DFT results

At the HISS level, a Si dangling bond (backed by three Si, a model of the Pb1 centre) with added O near the interface of SiO$_2$/Si(001) (0.7 Å from interface 2 on the Si side) (remark: one site in one model; a lower structure may be missing; the passivant also bonds to other atoms; the defect moves or rebonds away from this site; a nearby site is lower; the same calculation in HSE06 missed its lab check) shows a +1/0 CTL with respect to the VBM of Si of 0.46 eV.
At the DFT (r2SCAN) level, interstitial hydrogen near the HfO$_2$/Si(001) heterointerface (Δz = 3.7 Å into Si from interface 1 (top (001) face, Si against HfO$_2$), 2 Si bonded in the +1 state, 1 Si in the -1 state) (remark: one site in one model; a metastable level in HSE06; its depth differs with its charge; the same calculation in HSE06 missed its lab check) shows a 0/-1 CTL with respect to the VBM of Si of 0.67 eV.
According to HISS, nitrogen vacancy near the interface of silicon (001) with Si$_3$N$_4$ (a-Si$_3$N$_4$ side, 3.3 Å from interface 2, site with 3 Si nearest neighbors) (remark: one site in one model; the same calculation in HSE06 missed its lab check) has a 0/-1 CTL with respect to the VBM of Si of 0.23 eV.
At the hybrid DFT (HSE06) level, a Si dangling bond (backed by three Si, a centre of the Pb family) near the interface of Si$_2$N$_2$O/Si(001) (0.9 Å from interface 1 on the Si side) (remark: one site in one model; this method failed its lab check) shows a +1/0 CTL with respect to the VBM of Si of 0.13 eV and a 0/-1 CTL with respect to the VBM of Si of 1.10 eV.
According to HISS, an Si2=N• dangling bond near the Si$_4$O$_5$N$_2$/Si(001) interface (4.5 angstroms inside the Si$_4$O$_5$N$_2$ (amorphous) from interface 2) (remark: one site in one model; one charge is only metastable; the same calculation in HSE06 missed its lab check) has a 0/-1 CTL with respect to the VBM of Si of -0.05 eV.
At the TASK level, interstitial H near the interface of HfO$_2$/SiO$_2$ on Si(110) (2.7 Å into the amorphous SiO2 from interface 3, the second interface of SiO2 with HfO2, bonded to 1 O at charge +1, bonded to 2 Hf at charge -1) (remark: one site in one model; one charge is only metastable; its depth differs with its charge; the same calculation in HSE06 missed its lab check) shows a +1/0 CTL with respect to the VBM of Si of 2.83 eV and a 0/-1 CTL with respect to the VBM of Si of -1.59 eV.
At the DFT (r2SCAN) level, near-interface V_O in a Hf$_{0.5}$Zr$_{0.5}$O$_2$/SiO$_2$/Si(001) heterostructure (1.8 Å into the amorphous Hf0.5Zr0.5O2 from interface 3, the second interface of SiO2 with Hf0.5Zr0.5O2, at a site bonded to 1 Hf + 1 Si) (remark: one site in one model; one charge is only metastable; not converged with the cell's size; a lower structure may be missing; the same calculation in HSE06 missed its lab check) shows a +2/0 CTL with respect to the VBM of Si of -0.79 eV.
At the hybrid DFT (HSE06) level, interstitial hydrogen near the Al$_2$O$_3$/Si(001) heterointerface (0.2 Å into the Si from interface 2, the lower (001) face of Si against Al2O3, bonded to 1 O at charge +1, bonded to 1 Si at charge -1) (remark: one site in one model; not converged with the cell's size; its depth differs with its charge; this method missed its lab check) shows a +1/-1 CTL with respect to the VBM of Si of 0.59 eV, a separation of the Si conduction-band bottom from the +1/-1 charge-state transition level, E$_{CBM}$ − ε of 0.54 eV, a trap energy E$_T$ − E$_V$ for the +1/-1 transition, with respect to the a-Al$_2$O$_3$ valence band of 4.01 eV and a (+1/-1) charge transition level below the CBM of amorphous Al$_2$O$_3$ of 1.42 eV.